Calculated properties

Boltzmann equation in r²SCAN gives TaOsZnAl (No. 216) (temperature: 300) an average lattice thermal conductivity at 300 K (r2SCAN) of 5.7 W/mK, a smallest eigenvalue of the κ<sub>L</sub> tensor at 300 K (r2SCAN-BTE) of 5.67 W/mK, a r2SCAN Boltzmann-transport lattice thermal conductivity anisotropy (highest/lowest direction) at 300 K of 1.00, a mean ratio of phonon line width to phonon frequency at 300 K (DFT-BTE, r2SCAN) of 1.60 % and an off-diagonal fraction κ<sub>OD</sub>/κ<sub>L</sub> at 300 K (BTE, r2SCAN) of 4.81 %.
Boltzmann equation in r²SCAN gives Ag<sub>3</sub>Sn<sub>5</sub>P<sub>6</sub> (No. 217) (temperature: 300) an average lattice thermal conductivity at 300 K (r2SCAN) of 0.58 W/mK, a smallest eigenvalue of the κ<sub>L</sub> tensor at 300 K (r2SCAN-BTE) of 0.58 W/mK, a r2SCAN Boltzmann-transport lattice thermal conductivity anisotropy (highest/lowest direction) at 300 K of 1.00, a mean ratio of phonon line width to phonon frequency at 300 K (DFT-BTE, r2SCAN) of 6.90 % and an off-diagonal fraction κ<sub>OD</sub>/κ<sub>L</sub> at 300 K (BTE, r2SCAN) of 41.00 %.
Boltzmann equation in r²SCAN predicts that LiAlW<sub>2</sub>Si<sub>3</sub>N<sub>8</sub> (No. 8) (temperature: 300) has an average lattice thermal conductivity at 300 K (r2SCAN) of 99.0 W/mK, a smallest eigenvalue of the κ<sub>L</sub> tensor at 300 K (r2SCAN-BTE) of 8.42 W/mK, a r2SCAN Boltzmann-transport lattice thermal conductivity anisotropy (highest/lowest direction) at 300 K of 17.98, a mean ratio of phonon line width to phonon frequency at 300 K (DFT-BTE, r2SCAN) of 0.35 % and an off-diagonal fraction κ<sub>OD</sub>/κ<sub>L</sub> at 300 K (BTE, r2SCAN) of 0.20 %.
Boltzmann equation in r²SCAN predicts that Mg5Al6O14 (Pmma) (temperature: 300) has an average lattice thermal conductivity at 300 K (r2SCAN) of 23.8 W/mK, a mean ratio of phonon line width to phonon frequency at 300 K (DFT-BTE, r2SCAN) of 0.77 % and an off-diagonal fraction κ<sub>OD</sub>/κ<sub>L</sub> at 300 K (BTE, r2SCAN) of 5.59 %.
Boltzmann equation in r²SCAN predicts that ZnBe<sub>7</sub>O<sub>8</sub> (No. 36) (temperature: 300) has an average lattice thermal conductivity at 300 K (r2SCAN) of 40.4 W/mK, a smallest eigenvalue of the κ<sub>L</sub> tensor at 300 K (r2SCAN-BTE) of 29.85 W/mK, a r2SCAN Boltzmann-transport lattice thermal conductivity anisotropy (highest/lowest direction) at 300 K of 1.99, a mean ratio of phonon line width to phonon frequency at 300 K (DFT-BTE, r2SCAN) of 0.39 % and an off-diagonal fraction κ<sub>OD</sub>/κ<sub>L</sub> at 300 K (BTE, r2SCAN) of 2.35 %.
Boltzmann equation in r²SCAN predicts that rutile ZnF2 (P42/mnm) (temperature: 300) has an average lattice thermal conductivity at 300 K (r2SCAN) of 7.7 W/mK, a smallest eigenvalue of the κ<sub>L</sub> tensor at 300 K (r2SCAN-BTE) of 6.96 W/mK, a r2SCAN Boltzmann-transport lattice thermal conductivity anisotropy (highest/lowest direction) at 300 K of 1.32, a mean ratio of phonon line width to phonon frequency at 300 K (DFT-BTE, r2SCAN) of 3.20 % and an off-diagonal fraction κ<sub>OD</sub>/κ<sub>L</sub> at 300 K (BTE, r2SCAN) of 5.00 %.
Boltzmann equation in r²SCAN gives ZnGe<sub>5</sub>As<sub>2</sub> (No. 115) (temperature: 300) (remark: without scattering by electrons) an average lattice thermal conductivity at 300 K (r2SCAN) of 25.1 W/mK, a smallest eigenvalue of the κ<sub>L</sub> tensor at 300 K (r2SCAN-BTE) of 17.93 W/mK and a r2SCAN Boltzmann-transport lattice thermal conductivity anisotropy (highest/lowest direction) at 300 K of 1.60.
Boltzmann equation in r²SCAN gives GaAlTeO<sub>6</sub> (No. 102) (temperature: 300) an average lattice thermal conductivity at 300 K (r2SCAN) of 23.7 W/mK, a smallest eigenvalue of the κ<sub>L</sub> tensor at 300 K (r2SCAN-BTE) of 22.81 W/mK, a r2SCAN Boltzmann-transport lattice thermal conductivity anisotropy (highest/lowest direction) at 300 K of 1.12, a mean ratio of phonon line width to phonon frequency at 300 K (DFT-BTE, r2SCAN) of 0.85 % and an off-diagonal fraction κ<sub>OD</sub>/κ<sub>L</sub> at 300 K (BTE, r2SCAN) of 1.36 %.
Boltzmann equation in r²SCAN predicts that HgSi<sub>3</sub>C<sub>3</sub> (No. 223) (temperature: 300) has an average lattice thermal conductivity at 300 K (r2SCAN) of 81.86 W/mK, a smallest eigenvalue of the κ<sub>L</sub> tensor at 300 K (r2SCAN-BTE) of 81.86 W/mK, a r2SCAN Boltzmann-transport lattice thermal conductivity anisotropy (highest/lowest direction) at 300 K of 1.00, a mean phonon Γ/ω (r2SCAN, 300 K) of 0.3 % and an off-diagonal fraction κ<sub>OD</sub>/κ<sub>L</sub> at 300 K (BTE, r2SCAN) of 1.00 %.
Boltzmann equation in r²SCAN gives half-Heusler TiNiGe (No. 216) (temperature: 300) an average lattice thermal conductivity at 300 K (r2SCAN) of 26.1 W/mK, a smallest eigenvalue of the κ<sub>L</sub> tensor at 300 K (r2SCAN-BTE) of 26.09 W/mK, a r2SCAN Boltzmann-transport lattice thermal conductivity anisotropy (highest/lowest direction) at 300 K of 1.00, a mean ratio of phonon line width to phonon frequency at 300 K (DFT-BTE, r2SCAN) of 0.30 % and an off-diagonal fraction κ<sub>OD</sub>/κ<sub>L</sub> at 300 K (BTE, r2SCAN) of 0.30 %.
Boltzmann equation in r²SCAN gives Lu<sub>5</sub>AlTeO<sub>12</sub> (No. 5) (temperature: 300) an average lattice thermal conductivity at 300 K (r2SCAN) of 9.1 W/mK, a smallest eigenvalue of the κ<sub>L</sub> tensor at 300 K (r2SCAN-BTE) of 8.24 W/mK, a r2SCAN Boltzmann-transport lattice thermal conductivity anisotropy (highest/lowest direction) at 300 K of 1.24, a mean ratio of phonon line width to phonon frequency at 300 K (DFT-BTE, r2SCAN) of 1.31 % and an off-diagonal fraction κ<sub>OD</sub>/κ<sub>L</sub> at 300 K (BTE, r2SCAN) of 3.86 %.
Boltzmann equation in r²SCAN gives ZrFePo (No. 216) (temperature: 300) an average lattice thermal conductivity at 300 K (r2SCAN) of 16.61 W/mK, a smallest eigenvalue of the κ<sub>L</sub> tensor at 300 K (r2SCAN-BTE) of 16.61 W/mK, a r2SCAN Boltzmann-transport lattice thermal conductivity anisotropy (highest/lowest direction) at 300 K of 1.00, a mean ratio of phonon line width to phonon frequency at 300 K (DFT-BTE, r2SCAN) of 0.67 % and an off-diagonal fraction κ<sub>OD</sub>/κ<sub>L</sub> at 300 K (BTE, r2SCAN) of 0.77 %.
Boltzmann equation in r²SCAN predicts that CrWO<sub>4</sub> (No. 12) (temperature: 300) (remark: without scattering by spins) has an average lattice thermal conductivity at 300 K (r2SCAN) of 36.3 W/mK, a smallest eigenvalue of the κ<sub>L</sub> tensor at 300 K (r2SCAN-BTE) of 25.78 W/mK and a r2SCAN Boltzmann-transport lattice thermal conductivity anisotropy (highest/lowest direction) at 300 K of 2.02.
Boltzmann equation in r²SCAN predicts that NaLuF<sub>4</sub> (No. 143) (temperature: 300) has an average lattice thermal conductivity at 300 K (r2SCAN) of 2.21 W/mK, a smallest eigenvalue of the κ<sub>L</sub> tensor at 300 K (r2SCAN-BTE) of 1.99 W/mK, a r2SCAN Boltzmann-transport lattice thermal conductivity anisotropy (highest/lowest direction) at 300 K of 1.33 and a mean phonon Γ/ω (r2SCAN, 300 K) of 3.8 %.
Boltzmann equation in r²SCAN predicts that KCaVO4 (P21/c) (temperature: 300) has an average lattice thermal conductivity at 300 K (r2SCAN) of 1.17 W/mK, a smallest eigenvalue of the κ<sub>L</sub> tensor at 300 K (r2SCAN-BTE) of 0.83 W/mK, a r2SCAN Boltzmann-transport lattice thermal conductivity anisotropy (highest/lowest direction) at 300 K of 1.70, a mean ratio of phonon line width to phonon frequency at 300 K (DFT-BTE, r2SCAN) of 5.40 % and an off-diagonal fraction κ<sub>OD</sub>/κ<sub>L</sub> at 300 K (BTE, r2SCAN) of 31.13 %.
Boltzmann equation in r²SCAN gives LaMgIO<sub>6</sub> (No. 163) (temperature: 300) an average lattice thermal conductivity at 300 K (r2SCAN) of 4.9 W/mK, a smallest eigenvalue of the κ<sub>L</sub> tensor at 300 K (r2SCAN-BTE) of 4.77 W/mK, a r2SCAN Boltzmann-transport lattice thermal conductivity anisotropy (highest/lowest direction) at 300 K of 1.05, a mean ratio of phonon line width to phonon frequency at 300 K (DFT-BTE, r2SCAN) of 1.63 % and an off-diagonal fraction κ<sub>OD</sub>/κ<sub>L</sub> at 300 K (BTE, r2SCAN) of 6.99 %.
Boltzmann equation in r²SCAN gives CdInPS (R3m) (temperature: 300) an average lattice thermal conductivity at 300 K (r2SCAN) of 18.4 W/mK, a smallest eigenvalue of the κ<sub>L</sub> tensor at 300 K (r2SCAN-BTE) of 17.90 W/mK, a r2SCAN Boltzmann-transport lattice thermal conductivity anisotropy (highest/lowest direction) at 300 K of 1.04, a mean ratio of phonon line width to phonon frequency at 300 K (DFT-BTE, r2SCAN) of 0.64 % and an off-diagonal fraction κ<sub>OD</sub>/κ<sub>L</sub> at 300 K (BTE, r2SCAN) of 0.30 %.
Boltzmann equation in r²SCAN predicts that CaB<sub>2</sub>C<sub>2</sub> (No. 140) (temperature: 300) has an average lattice thermal conductivity at 300 K (r2SCAN) of 35.0 W/mK, a smallest eigenvalue of the κ<sub>L</sub> tensor at 300 K (r2SCAN-BTE) of 15.68 W/mK, a r2SCAN Boltzmann-transport lattice thermal conductivity anisotropy (highest/lowest direction) at 300 K of 2.85, a mean ratio of phonon line width to phonon frequency at 300 K (DFT-BTE, r2SCAN) of 0.51 % and an off-diagonal fraction κ<sub>OD</sub>/κ<sub>L</sub> at 300 K (BTE, r2SCAN) of 1.09 %.
Boltzmann equation in r²SCAN gives ScCuZnP<sub>2</sub> (No. 156) (temperature: 300) (remark: without scattering by electrons) an average lattice thermal conductivity at 300 K (r2SCAN) of 4.6 W/mK, a smallest eigenvalue of the κ<sub>L</sub> tensor at 300 K (r2SCAN-BTE) of 3.08 W/mK and a r2SCAN Boltzmann-transport lattice thermal conductivity anisotropy (highest/lowest direction) at 300 K of 1.74.
Boltzmann equation in r²SCAN gives ThMo<sub>6</sub>Se<sub>2</sub>S<sub>6</sub> (No. 148) (temperature: 300) an average lattice thermal conductivity at 300 K (r2SCAN) of 3.47 W/mK, a smallest eigenvalue of the κ<sub>L</sub> tensor at 300 K (r2SCAN-BTE) of 3.17 W/mK, a r2SCAN Boltzmann-transport lattice thermal conductivity anisotropy (highest/lowest direction) at 300 K of 1.28, a mean phonon Γ/ω (r2SCAN, 300 K) of 0.9 % and an off-diagonal fraction κ<sub>OD</sub>/κ<sub>L</sub> at 300 K (BTE, r2SCAN) of 3.59 %.
Boltzmann equation in r²SCAN predicts that Sc2Ti3Ni4CuSn4Sb (Imm2) (temperature: 300) has an average lattice thermal conductivity at 300 K (r2SCAN) of 9.1 W/mK, a smallest eigenvalue of the κ<sub>L</sub> tensor at 300 K (r2SCAN-BTE) of 7.63 W/mK, a r2SCAN Boltzmann-transport lattice thermal conductivity anisotropy (highest/lowest direction) at 300 K of 1.33, a mean ratio of phonon line width to phonon frequency at 300 K (DFT-BTE, r2SCAN) of 0.57 % and an off-diagonal fraction κ<sub>OD</sub>/κ<sub>L</sub> at 300 K (BTE, r2SCAN) of 4.09 %.
Boltzmann equation in r²SCAN gives SrWMoO<sub>7</sub> (No. 14) (temperature: 300) an average lattice thermal conductivity at 300 K (r2SCAN) of 0.76 W/mK, a smallest eigenvalue of the κ<sub>L</sub> tensor at 300 K (r2SCAN-BTE) of 0.66 W/mK, a r2SCAN Boltzmann-transport lattice thermal conductivity anisotropy (highest/lowest direction) at 300 K of 1.35, a mean ratio of phonon line width to phonon frequency at 300 K (DFT-BTE, r2SCAN) of 6.59 % and an off-diagonal fraction κ<sub>OD</sub>/κ<sub>L</sub> at 300 K (BTE, r2SCAN) of 52.16 %.
Boltzmann equation in r²SCAN gives wurtzite BeO (P63mc) (temperature: 300) an average lattice thermal conductivity at 300 K (r2SCAN) of 380.0 W/mK, a smallest eigenvalue of the κ<sub>L</sub> tensor at 300 K (r2SCAN-BTE) of 373.05 W/mK, a r2SCAN Boltzmann-transport lattice thermal conductivity anisotropy (highest/lowest direction) at 300 K of 1.03, a mean ratio of phonon line width to phonon frequency at 300 K (DFT-BTE, r2SCAN) of 0.18 % and an off-diagonal fraction κ<sub>OD</sub>/κ<sub>L</sub> at 300 K (BTE, r2SCAN) of 0.03 %. In the lab, it shows a thermal conductivity of 260 W/(m K) (beryllia, 298 K).
Boltzmann equation in r²SCAN gives BeW<sub>6</sub>O<sub>12</sub> (No. 146) (temperature: 300) an average lattice thermal conductivity at 300 K (r2SCAN) of 17.7 W/mK, a smallest eigenvalue of the κ<sub>L</sub> tensor at 300 K (r2SCAN-BTE) of 16.86 W/mK, a r2SCAN Boltzmann-transport lattice thermal conductivity anisotropy (highest/lowest direction) at 300 K of 1.15, a mean ratio of phonon line width to phonon frequency at 300 K (DFT-BTE, r2SCAN) of 0.93 % and an off-diagonal fraction κ<sub>OD</sub>/κ<sub>L</sub> at 300 K (BTE, r2SCAN) of 0.96 %.